First-principles data

the reaction Ni(CH2CHCH2)(Cp)* → Ni(Cp)* + CH2CHCH2* on Ni/Si-terminated NiSi(111) precovered with 2.6 N(CH3)2 per nm², 1.16 nm² cell
functional: harmonic transition-state theory on optB88-vdW//rev-vdW-DF2
remark: the same calculation in rev-vdW-DF2 missed its lab check on clean surfaces' barriers; the layer rearranges into a higher form than its reference, and a lower one may exist; the barrier may be too high, as the path starts above the reactants' lowest state; may be too fast, as any rise to the separated fragments isn't counted
log10(k_1/s⁻¹), forward step, T = 200 °C: 4.5
log10(k_1/s⁻¹), forward step, T = 300 °C: 6.0
log10(k_1/s⁻¹), forward step, T = 400 °C: 7.2

reaction Al(CH3)* + H* → Al* + CH4* on Al/Cu-terminated θ-CuAl2(101)
functional: harmonic transition-state theory on r²SCAN+rVV10//rev-vdW-DF2
remark: the same calculation in rev-vdW-DF2 missed its lab check on barriers
200 °C forward rate constant per site at unit coverages, log10(k/s⁻¹): -5.8
300 °C forward rate constant per site at unit coverages, log10(k/s⁻¹): -2.5
400 °C forward rate constant per site at unit coverages, log10(k/s⁻¹): -0.2
common logarithm of the rate constant of the back reaction in s⁻¹ per site, at 300 °C and unit coverages: -2.5

H-transfer step from adsorbed CH₂OH to the Ir(100) surface, CH₂OH* → HCHO* + H*
functional: harmonic transition-state theory on r²SCAN+rVV10//rev-vdW-DF2
remark: the same calculation in rev-vdW-DF2 missed its lab check on barriers
log10(k_1/s⁻¹), forward step, T = 200 °C: 8.2
log10(k_1/s⁻¹), forward step, T = 300 °C: 9.0
log10(k_1/s⁻¹), forward step, T = 400 °C: 9.6
common logarithm of the rate constant of the back reaction in s⁻¹ per site, at 300 °C and unit coverages: 3.0

surface step AlH(CH₃)₂(ads) → AlH(CH₃)(ads) + CH₃(ads) on Al/Sc-terminated Al₃Sc(111) with a preadsorbed CH₃ coverage of 8.6 nm⁻², slab cell with a surface area of 1.16 nm²
functional: harmonic transition-state theory on optB88-vdW//rev-vdW-DF2
remark: the same calculation in rev-vdW-DF2 missed its lab check on clean surfaces' barriers
log10(k_1/s⁻¹), forward step, T = 200 °C: -7.8
log10(k_1/s⁻¹), forward step, T = 300 °C: -4.6
log10(k_1/s⁻¹), forward step, T = 400 °C: -2.4
log10 of the unblocked reaction probability per gas-surface encounter at 300 °C (no blocking by the layer): -15.6

CCCC* → CCC* + C* on Al/Ru-terminated RuAl(110)
functional: harmonic transition-state theory on RPBE//rev-vdW-DF2
log10(k_1/s⁻¹), forward step, T = 200 °C: 0.7
log10(k_1/s⁻¹), forward step, T = 300 °C: 2.9
log10(k_1/s⁻¹), forward step, T = 400 °C: 4.5
common logarithm of the rate constant of the back reaction in s⁻¹ per site, at 300 °C and unit coverages: 1.0

CH₂C(O)CHC(CH₂)O* + O* → CH₂C(O)CHC(CH)O* + OH* on Rh(100)
functional: harmonic transition-state theory on optB88-vdW//rev-vdW-DF2
remark: the same calculation in rev-vdW-DF2 missed its lab check on barriers
200 °C forward rate constant per site at unit coverages, log10(k/s⁻¹): 0.2
300 °C forward rate constant per site at unit coverages, log10(k/s⁻¹): 2.3
400 °C forward rate constant per site at unit coverages, log10(k/s⁻¹): 3.9
common logarithm of the rate constant of the back reaction in s⁻¹ per site, at 300 °C and unit coverages: 4.5

H₂O₂* + Cl* → OOH* + HCl* on Co(0001)
functional: harmonic transition-state theory on rev-vdW-DF2
remark: this method missed its lab check on barriers; only an estimate, as no saddle converged; a reactant or product has no intact minimum
200 °C forward rate constant per site at unit coverages, log10(k/s⁻¹): 1.9
300 °C forward rate constant per site at unit coverages, log10(k/s⁻¹): 3.8
400 °C forward rate constant per site at unit coverages, log10(k/s⁻¹): 5.1

reaction Ru(CH2CHCHCH2)(PhEt)* → Ru(PhEt)* + CH2CHCHCH2* on Ru(0001) precovered with 7.5 NH per nm², 1.59 nm² cell, PhEt: ethylbenzene
functional: harmonic transition-state theory on r²SCAN+rVV10//rev-vdW-DF2
remark: the same calculation in rev-vdW-DF2 missed its lab check on clean surfaces' barriers; an adsorbate's ring lies on the surface, and has nearly left its metal; the layer has a lower arrangement that the search missed; the barrier may be far too high, as the path may not begin at the reactant's lowest pose; a lower path may have been missed; only an estimate, as no saddle converged; may be too fast, as any rise to the separated fragments isn't counted
log10(k_1/s⁻¹), forward step, T = 200 °C: -5.3
log10(k_1/s⁻¹), forward step, T = 300 °C: -1.5
log10(k_1/s⁻¹), forward step, T = 400 °C: 1.1

reaction NiCp(NO)* → Ni(NO)* + (Cp)* on Ni(111)
functional: harmonic transition-state theory on optB88-vdW//rev-vdW-DF2
remark: the same calculation in rev-vdW-DF2 missed its lab check on barriers; only an estimate, as no saddle converged
log10(k_1/s⁻¹), forward step, T = 200 °C: 5.3
log10(k_1/s⁻¹), forward step, T = 300 °C: 6.5
log10(k_1/s⁻¹), forward step, T = 400 °C: 7.3
log10 of the reaction probability per gas-surface collision at 300 °C: 0.0

dissociation of adsorbed MoO₂Br₂ into adsorbed MoOBr₂ and O on B-precovered Mo(110) (23.2 B atoms per nm²), slab cell with a surface area of 1.12 nm²
functional: harmonic transition-state theory on rev-vdW-DF2
remark: this method missed its lab check on clean surfaces' barriers; a ligand has nearly left the adsorbed molecule; may be too fast, as any rise to the separated fragments isn't counted
log10(k_1/s⁻¹), forward step, T = 200 °C: 9.4
log10(k_1/s⁻¹), forward step, T = 300 °C: 10.0
log10(k_1/s⁻¹), forward step, T = 400 °C: 10.4

HCN* dissociation to CN* + H* over Si-precovered, Si-terminated Mo₃Si(110) (17.7 adatoms/nm²), slab cell with a surface area of 1.35 nm²
functional: harmonic transition-state theory on optB88-vdW//rev-vdW-DF2
remark: the same calculation in rev-vdW-DF2 missed its lab check on clean surfaces' barriers; the surface itself rearranges; the search may have missed a lower arrangement of the layer; the saddle is mainly another motion than the bond's breaking
log10(k_1/s⁻¹), forward step, T = 200 °C: -0.6
log10(k_1/s⁻¹), forward step, T = 300 °C: 2.2
log10(k_1/s⁻¹), forward step, T = 400 °C: 4.1
log10 of the reaction probability per gas-surface collision at 300 °C: -3.2

reaction AlH(CH₃)₂* → AlH(CH₃)* + CH₃* on Al/Ir-terminated IrAl(110) precovered with 9.8 F per nm², slab cell with a surface area of 1.02 nm²
functional: harmonic transition-state theory on optB88-vdW//rev-vdW-DF2
remark: the same calculation in rev-vdW-DF2 missed its lab check on clean surfaces' barriers; the surface itself rearranges; the layer rearranges into a higher form than its reference, and a lower one may exist; an adsorbed state may be short-lived; it may split as it lands; the layer has a lower arrangement that the search missed; the saddle has no imaginary mode on a rigid slab; the search may have missed a lower arrangement of the layer; may include a further rebuilding of the surface
log10(k_1/s⁻¹), forward step, T = 200 °C: 10.4
log10(k_1/s⁻¹), forward step, T = 300 °C: 10.8
log10(k_1/s⁻¹), forward step, T = 400 °C: 11.0

reaction AlH(N(CH3)2)2* → AlH(N(CH3)2)* + N(CH3)2* on Al-terminated Ni2Al3(10-11)
functional: harmonic transition-state theory on RPBE//rev-vdW-DF2
log10(k_1/s⁻¹), forward step, T = 200 °C: 6.5
log10(k_1/s⁻¹), forward step, T = 300 °C: 7.8
log10(k_1/s⁻¹), forward step, T = 400 °C: 8.6
common logarithm of the rate constant of the back reaction in s⁻¹ per site, at 300 °C and unit coverages: 6.5
log10 of the reaction probability per gas-surface collision at 300 °C: 0.0

reaction Hf(CH3O)(MeCp)2N* + H* → Hf(MeCp)2N* + CH3OH* on Hf/N-terminated HfN(100)
functional: harmonic transition-state theory on r²SCAN+rVV10//rev-vdW-DF2
remark: the same calculation in rev-vdW-DF2 missed its lab check on barriers; a much lower path may exist
200 °C forward rate constant per site at unit coverages, log10(k/s⁻¹): -19.3
300 °C forward rate constant per site at unit coverages, log10(k/s⁻¹): -13.7
400 °C forward rate constant per site at unit coverages, log10(k/s⁻¹): -9.7

F-transfer step from adsorbed PFO to the Pt(111) surface, PFO* → PO* + F*
functional: harmonic transition-state theory on optB88-vdW//rev-vdW-DF2
remark: the same calculation in rev-vdW-DF2 missed its lab check on barriers
log10(k_1/s⁻¹), forward step, T = 200 °C: 2.2
log10(k_1/s⁻¹), forward step, T = 300 °C: 4.1
log10(k_1/s⁻¹), forward step, T = 400 °C: 5.5
common logarithm of the rate constant of the back reaction in s⁻¹ per site, at 300 °C and unit coverages: 10.4

H loss from CH₃CH₂CH₂CH₃* to give CH₃CH₂CH₂CH₂* and H* on the Si-terminated (210) facet of HfSi (axis convention b < c < a)
functional: harmonic transition-state theory on rev-vdW-DF2
remark: this method missed its lab check on barriers
log10(k_1/s⁻¹), forward step, T = 200 °C: 2.9
log10(k_1/s⁻¹), forward step, T = 300 °C: 4.5
log10(k_1/s⁻¹), forward step, T = 400 °C: 5.6
common logarithm of the rate constant of the back reaction in s⁻¹ per site, at 300 °C and unit coverages: 9.4
log10 of the reaction probability per gas-surface collision at 300 °C: -7.0

SiH₂I₂* → SiH₂I* + I* on Ru/Si-terminated RuSi(110) (CsCl-type) with 14.4 Si per nm² already adsorbed, slab cell with a surface area of 0.97 nm²
functional: harmonic transition-state theory on r²SCAN+rVV10//rev-vdW-DF2
remark: the same calculation in rev-vdW-DF2 missed its lab check on clean surfaces' barriers
log10(k_1/s⁻¹), forward step, T = 200 °C: 4.8
log10(k_1/s⁻¹), forward step, T = 300 °C: 6.1
log10(k_1/s⁻¹), forward step, T = 400 °C: 7.1
log10 of the reaction probability per gas-surface collision at 300 °C: -6.3

dissociation of adsorbed SiH₃Cl into adsorbed SiH₃ and adsorbed Cl on the Si-terminated (011) surface of MnP-type RhSi (b < a < c setting) precovered with 10.1 F per nm², slab cell with a surface area of 1.58 nm²
functional: harmonic transition-state theory on r²SCAN+rVV10//rev-vdW-DF2
remark: the same calculation in rev-vdW-DF2 missed its lab check on clean surfaces' barriers; the surface itself rearranges; the layer rearranges into a lower form than its reference; an adsorbed state may be short-lived; the layer has a lower arrangement that the search missed; the barrier may be too high, as the path starts above the reactants' lowest state; counts from the reactant's rearranged layer; the top may be too high, as its layer is in a higher form than the reactant's; may include a further rebuilding of the surface; a lower path, on which other bonds change too, may exist; DFT didn't follow the whole path
log10(k_1/s⁻¹), forward step, T = 200 °C: -23.7
log10(k_1/s⁻¹), forward step, T = 300 °C: -17.4
log10(k_1/s⁻¹), forward step, T = 400 °C: -13.0

dissociation of adsorbed MoOCl into adsorbed MoO and Cl on Mo/Si-terminated tetragonal MoSi₂(110)
functional: harmonic transition-state theory on optB88-vdW//rev-vdW-DF2
remark: the same calculation in rev-vdW-DF2 missed its lab check on barriers
log10(k_1/s⁻¹), forward step, T = 200 °C: -6.5
log10(k_1/s⁻¹), forward step, T = 300 °C: -3.2
log10(k_1/s⁻¹), forward step, T = 400 °C: -0.8
common logarithm of the rate constant of the back reaction in s⁻¹ per site, at 300 °C and unit coverages: 7.2

cyclo[CH(O)CHCHCHCHCH](ads) + O(ads) → cyclo[CCHCH(O)CHCHCH](ads) + OH(ads) on W(110)
functional: harmonic transition-state theory on RPBE//rev-vdW-DF2
200 °C forward rate constant per site at unit coverages, log10(k/s⁻¹): -2.9
300 °C forward rate constant per site at unit coverages, log10(k/s⁻¹): -0.1
400 °C forward rate constant per site at unit coverages, log10(k/s⁻¹): 1.9
common logarithm of the rate constant of the back reaction in s⁻¹ per site, at 300 °C and unit coverages: 6.8

reaction Co(Me-amd)2* → Co(CH3NC(CH3)NCH2)(Me-amd)* + H* on Co/Si-terminated CoSi(100) precovered with 14.1 Si per nm², 1.56 nm² cell, Me-amd: N,N'-dimethylacetamidinate
functional: harmonic transition-state theory on r²SCAN+rVV10//rev-vdW-DF2
remark: the same calculation in rev-vdW-DF2 missed its lab check on clean surfaces' barriers; the surface itself rearranges; the slab's lower magnetic state isn't used; may be too fast, as any rise to the separated fragments isn't counted; may be bound too weakly, as this method favours another spin
log10(k_1/s⁻¹), forward step, T = 200 °C: -0.9
log10(k_1/s⁻¹), forward step, T = 300 °C: 1.5
log10(k_1/s⁻¹), forward step, T = 400 °C: 3.2
log10 of the reaction probability per gas-surface collision at 300 °C: 0.0

cleavage of N(CH₃)₂* into CH₃NCH₂* + H* on a D0₂₃ ZrAl₃(110) slab terminated by Al
functional: harmonic transition-state theory on rev-vdW-DF2
remark: this method missed its lab check on barriers
log10(k_1/s⁻¹), forward step, T = 200 °C: -1.7
log10(k_1/s⁻¹), forward step, T = 300 °C: 1.0
log10(k_1/s⁻¹), forward step, T = 400 °C: 2.8
common logarithm of the rate constant of the back reaction in s⁻¹ per site, at 300 °C and unit coverages: 8.5

reaction Al(EtCp)(CH3)2* → Al(EtCp)(CH3)* + CH3* on Al-terminated NiAl(100)
functional: harmonic transition-state theory on optB88-vdW//rev-vdW-DF2
remark: the same calculation in rev-vdW-DF2 missed its lab check on barriers; an adsorbate's ring lies on the surface, and has nearly left its metal
log10(k_1/s⁻¹), forward step, T = 200 °C: 8.3
log10(k_1/s⁻¹), forward step, T = 300 °C: 9.1
log10(k_1/s⁻¹), forward step, T = 400 °C: 9.8
common logarithm of the rate constant of the back reaction in s⁻¹ per site, at 300 °C and unit coverages: 5.6

reaction TaH(NH2)Cp2* → Ta(NH2)Cp2* + H* on N-terminated ε-TaN(10-11)
functional: harmonic transition-state theory on r²SCAN+rVV10//rev-vdW-DF2
remark: the same calculation in rev-vdW-DF2 missed its lab check on barriers; an adsorbate's ring lies on the surface, and has nearly left its metal
log10(k_1/s⁻¹), forward step, T = 200 °C: 4.6
log10(k_1/s⁻¹), forward step, T = 300 °C: 6.2
log10(k_1/s⁻¹), forward step, T = 400 °C: 7.4

reaction SiH₃N(C(CH₃)(NCH₃))(CH₃)* → SiH₂N(C(CH₃)(NCH₃))(CH₃)* + H* on Sc/Si-terminated ScSi(010) (axes c < a < b)
functional: harmonic transition-state theory on RPBE//rev-vdW-DF2
remark: it probably has a faster way to split
log10(k_1/s⁻¹), forward step, T = 200 °C: 10.6
log10(k_1/s⁻¹), forward step, T = 300 °C: 11.1
log10(k_1/s⁻¹), forward step, T = 400 °C: 11.5
common logarithm of the rate constant of the back reaction in s⁻¹ per site, at 300 °C and unit coverages: 7.5
log10 of the reaction probability per gas-surface collision at 300 °C: -1.4

Cl atom transfer from adsorbed SiCl₂I to the Si-terminated Mo₅Si₃(110) surface, leaving SiClI*
functional: harmonic transition-state theory on r²SCAN+rVV10//rev-vdW-DF2
remark: the same calculation in rev-vdW-DF2 missed its lab check on barriers; further bonds break past the saddle
log10(k_1/s⁻¹), forward step, T = 200 °C: 11.0
log10(k_1/s⁻¹), forward step, T = 300 °C: 11.3
log10(k_1/s⁻¹), forward step, T = 400 °C: 11.5
common logarithm of the rate constant of the back reaction in s⁻¹ per site, at 300 °C and unit coverages: 1.8

reaction TiCpCl3* → TiCpCl2* + Cl* on Al-terminated γ-TiAl(110) precovered with 5.8 C2H5 per nm², slab cell with a surface area of 1.37 nm²
functional: harmonic transition-state theory on rev-vdW-DF2
remark: this method missed its lab check on clean surfaces' barriers; the surface itself rearranges; the layer rearranges into a higher form than its reference, and a lower one may exist; may include a further rebuilding of the surface; a lower path, on which other bonds change too, may exist; may be too fast, as any rise to the separated fragments isn't counted
log10(k_1/s⁻¹), forward step, T = 200 °C: -5.1
log10(k_1/s⁻¹), forward step, T = 300 °C: -1.9
log10(k_1/s⁻¹), forward step, T = 400 °C: 0.3
log10 of the unblocked reaction probability per gas-surface encounter at 300 °C (no blocking by the layer): -14.5

SiFI₃* → SiFI₂* + I* on Co/Si-terminated CoSi₂(110)
functional: harmonic transition-state theory on optB88-vdW//rev-vdW-DF2
remark: the same calculation in rev-vdW-DF2 missed its lab check on barriers
log10(k_1/s⁻¹), forward step, T = 200 °C: 11.8
log10(k_1/s⁻¹), forward step, T = 300 °C: 12.0
log10(k_1/s⁻¹), forward step, T = 400 °C: 12.2
common logarithm of the rate constant of the back reaction in s⁻¹ per site, at 300 °C and unit coverages: -0.4
log10 of the reaction probability per gas-surface collision at 300 °C: 0.0